First-principles data

| Crystal | Functional | Remark | Activation enthalpy ΔH‡ at 298 K for the doublet pathway from isolated reactants [kJ/mol] |
|---|---|---|---|
| gas-phase abstraction Hf(N(CH3)2)3Cp + H → Hf(CH3NCH2)(N(CH3)2)2Cp + H2 | PW6B95-D3(BJ)//ωB97X-D3(BJ) | the same calculation in ωB97M-V missed its lab check on activation energies | -5.5 |